Simulation summary

Task: estimate the r2SCAN+rVV10 result for C11H16O5 [P-1, #2].
Answer: n-type DOS effective mass 4.0 mₑ, NC (300 K) 2e+20 cm^-3, energy separation to the next conduction band 0.43 eV, hole effective mass 13 mₑ, DOS effective mass m*_DOS (holes) 9.1 mₑ and effective density of states in the valence band at 300 K 6.9e+20 cm^-3